When MgCoF6 (C2/m, No. 12) is calculated with r2SCAN+U, the net magnetic moment is 0.00 μB per atom.
We ran PBEsol+DMFT at 600 K with a fixed double counting, paramagnetic on NdNiC2 (Amm2) (remark: 4f levels left out; 4f moments left out) and found that its paramagnet's gap by DMFT is 0.0 eV, its mass enhancement by DMFT is 1.07, its electronic heat capacity coefficient γ by DMFT, per formula unit is 4.8 mJ/(mol K²), its largest instantaneous local moment along one axis by DMFT is 1.06 μB and its paramagnet's largest lasting local moment along one axis by DMFT is 0.03 μB.
We ran r²SCAN on the (10-12) surface of YCuSi (P63/mmc) and found that its surface energy is 1.41 J/m².
We ran r²SCAN on MnCoAl5 (P4/mmm, No. 123) and found that its gain of a spin spiral over the lowest collinear order is 0.0 meV per magnetic atom, its share of a twist's cost that competing couplings take away is 35 %, its angle from collinear of the spiral's nearest spins that turn is 0.00 ° and its twist of the spin spiral is 0 ° per nm.
We ran diffusion Monte Carlo on cohesion (with LDA's fixed nodes) on Sb2Se5 (Fdd2, No. 43) and found that its cohesive energy by diffusion Monte Carlo is 2.67 eV per atom.
When La3Tl (Pm-3m, No. 221) is calculated with r²SCAN, the bulk modulus is 36 GPa.
When MnNi4Ga3 (P4/mmm) is calculated with r²SCAN, the volume is 12.0 Å³ per atom.
We ran r²SCAN on MnRhSi (Pnma, No. 62) and found that its net magnetic moment is 1.28 μB per atom.
We ran r²SCAN on MnGa4 (Im-3m) and found that its volume is 17.3 Å³ per atom.
When ZnBe3Te4 (P-43m, No. 215) is calculated with r²SCAN, the bulk modulus is 57 GPa.
We ran PBEsol+DMFT at 600 K with a fixed double counting, paramagnetic on orthorhombic TiNiSi (Pnma, No. 62) and found that its paramagnet's gap by DMFT is 0.0 eV, its instantaneous local moment by DMFT is 1.628 μB and its lasting local moment by DMFT is 0.09 μB.
When CuNbO3F (P-1) is calculated with r2SCAN+U, the density is 4.95 g/cm³ and the energy above competing phases is 13 meV/atom.
When SrAuAl6 (P4/mmm) is calculated with r²SCAN, the shear modulus is 44 GPa and the Young's modulus is 111 GPa.
When YPt2Si (Pnma, No. 62) is calculated with r²SCAN, the formation energy is -1.24 eV per atom.
When SiC (phase not stated) is measured, the formation enthalpy is -65.3 kJ/mol, or -0.338 eV/atom (298 K) and the cohesive energy is 1230 kJ/mol (enthalpy of atomization). When 2H-SiC (P63mc) is calculated with the RPA on formation and cohesion (on r2SCAN's orbitals), the formation energy by the RPA is -0.35 eV per atom and the cohesive energy by the RPA is 6.13 eV per atom.
Measurements on AuSn (P63/mmc) find a Young's modulus of 87 GPa (δ, bulk specimen, nanoindentation). We ran r²SCAN on delta-AuSn and found that its shear modulus is 23 GPa and its Young's modulus is 64 GPa.
When Ca3Bi2Te6 (R-3m, No. 166) is calculated with r2SCAN+U, the calculated band gap is 1.32 eV.
We ran a photovoltaic cell's simulation (drift-diffusion, with HSE06's gap and AMSET on r2SCAN's bands) on LaErO3 (Pnma, No. 62) and found that its cell efficiency under the laser at 450 nm is 0.00 %.
When ordered Hf0.25Ti0.75O2(010) surface (P2/c, No. 13) is calculated with r2SCAN+U, the surface energy is 1.21 J/m².
We ran r²SCAN on B2 ZrZn(100) surface and found that its surface energy is 1.99 J/m².
We ran r²SCAN on La2Rh5B4(111) surface (Fmmm, No. 69) and found that its work function is 3.15 eV.
We ran r²SCAN on the (100) surface of Hf2Co (I4/mcm) and found that its work function is 3.81 eV.
We ran r²SCAN on FeRh5Al6 (Immm, No. 71) and found that its largest atomic moment is 0.51 μB, its magnetisation is 0.00 T, its size of the spin polarisation at Fermi level is 0.00 % and its lead of parallel spins over the best other order is -8 meV per magnetic atom.
We ran r2SCAN+D4 on the (10-1) surface of CF4 (C2/c) and found that its surface energy is 0.06 J/m².